rMS-RPBEl gives a neutral Al-on-Cu antisite (next to 3 Al and 9 Cu) in Ag3Cu2Al3 [P3m1] (32-atom cell, from the pure elements) (remark: doubtful: it includes the strain energy of another functional's geometry) a formation energy of -0.29 eV. r²SCAN gives the (10-10) surface of BaRh2Sb [R-3m] (3.9 Å film) (remark: doubtful: the average over energy may be far from the value at the Fermi level itself, and can even change the other way) an electronic density of states near the Fermi level (within about 0.2 eV) of 0.462 states/eV per atom. HSE gives a neutral Ga-on-Mn antisite defect in CuMn₄GaSe₈ [I-4m2] (28-atom cell, from the pure elements) (remark: doubtful: it includes the strain energy of another functional's geometry) a formation energy of 0.54 eV. GGA-PBEsol predicts that In₂CrO₆ [I-42m] has a V/N of 12.2 Å3/atom. GGA-PBEsol predicts that a neutral Cl vacancy (1-fold site) in Cs2TlCl5 [I4mm] (32-atom cell) has a net spin magnetization integrated over the cell of 1 μ_B and a maximum spin magnetic moment on a single atom of 0.227 μ_B. HSE gives the (101) face of Y₃ScAg₂ [P4/mmm] (13.6 Å film) an electronic density of states near the Fermi level (within about 0.2 eV) of 0.739 states/eV per atom. GGA-PBEsol gives Mn₂Fe₅Co [P3m1] an electronic density of states near the Fermi level (within about 0.2 eV) of 1.244 states/eV per atom, a VRH shear modulus G of 188.4 GPa, a modulus of elasticity (Hill average) of 472.2 GPa, an elastic stiffness coefficient c11 of 568.7 GPa, an elastic stiffness coefficient c12 of 210.0 GPa and an elastic stiffness coefficient c13 of 166.6 GPa. vdW-DF2 predicts that Cu substituting for Zn in Ti3Zn2O [P4132] (1 in 8) has an electronic density of states near the Fermi level (within about 0.4 eV) of 0.894 states/eV per atom.